Computed values

Compound & Space group & Theory & Clamped-ion permittivity ε∞ used for AMSET transport calculations \\
\hline
Ba3GaN3 & P63/m & perturbation theory (r²SCAN) & 6.8 \\
InBr2 & Pnna & perturbation theory (r²SCAN) & 4.0 \\
TeSe2 & C2 & perturbation theory (r²SCAN) & 15.9 \\
ordered AgGaSe₀.₅S₁.₅ & C2 & perturbation theory (r²SCAN) & 6.6 \\